DFT results

tetragonal MnRh₅Ni₂ (I4/mmm, No. 139) | PET-OMat-S (machine-learned potential) | lowest optical-branch frequency at the BZ center (negative for an imaginary mode): 112.8 cm⁻¹
tetragonal B₄P₃Bi (I4̄2m, No. 121) | GFN1-xTB (tight binding) | lowest optical-branch frequency at the BZ center (negative for an imaginary mode): 162.2 cm⁻¹
Cd4MgS5 (I-4m2) | GGA-PBEsol | lowest optical-branch frequency at the BZ center (negative for an imaginary mode): 42.23 cm⁻¹ | mean clamped-ion dielectric constant: 5.796 | long-wavelength index of refraction (isotropic average): 2.408
hexagonal Cu₁₀AlSn (P6̄2m, No. 189) | MACE-MPA-0 (machine-learned potential) | lowest optical-branch frequency at the BZ center (negative for an imaginary mode): 67.83 cm⁻¹
rhombohedral RbInS₂ (R3̄m, No. 166) | r²SCAN | lowest optical-branch frequency at the BZ center (negative for an imaginary mode): 71.21 cm⁻¹
tetragonal Sr₄Sb₂Se (I4/mmm, No. 139) | vdW-DF2 | lowest optical-branch frequency at the BZ center (negative for an imaginary mode): -42.31 cm⁻¹
orthorhombic Zr₂ScRu₃ (Immm, No. 71) | MACE-MPA-0 (machine-learned potential) | lowest optical-branch frequency at the BZ center (negative for an imaginary mode): -43.07 cm⁻¹
hexagonal LaFe₂Si (P6₃/mmc, No. 194) | PET-OMat-S (machine-learned potential) | lowest optical-branch frequency at the BZ center (negative for an imaginary mode): 47.83 cm⁻¹